We ran RPBE on rescaled r2SCAN geometries on cubic cobalt disilicide (space group Fm-3m) (remark: not checked against measurements) and found that its area-normalized bulk ballistic conductance G_bal/A along [10-1] at 300 K is 0.783 ×10¹⁵ S/m².
When v_Ge-mediated Ti_Ge diffusion in rutile germanium dioxide (space group P4_2/mnm) (path: the lowest for long-range travel along one line, charge -4) is calculated with r2SCAN meta-GGA (remark: a rival form or path lies close; not checked against measurements), the migration energy Em at ΔV/V0 = -1.5% (hydrostatic) is 3.597 eV, the migration energy Em at ΔV/V0 = +1.5% (hydrostatic) is 3.473 eV, the migration energy at -2% biaxial strain in the (001) plane is 3.567 eV, the migration energy at +2% biaxial strain in the (001) plane is 3.399 eV, the minimum hopping barrier among orientations at ε = -1% under uniaxial stress σ ∥ [100] is 3.433 eV and the minimum hopping barrier among orientations at ε = +1% under uniaxial stress σ ∥ [100] is 3.418 eV.
When the gas-phase reaction VCl3(OtBu) → VCl3 + OtBu is calculated with PBE0-D3(BJ) (remark: not checked against measurements), the BDE at 298 K is 317.1 kJ mol⁻¹ and the reaction entropy ΔSr (298 K, 1 bar) is 178 J/(mol K).
We ran r2SCAN+rVV10//rev-vdW-DF2 on the reaction TiHCl3* → TiCl3* + H* on Al-terminated Al3Ti(110) (remark: this method puts whole depositions too far uphill; may include the slab's own magnetism) and found that its ΔE_rxn (species adsorbed separately) is 0.30 eV.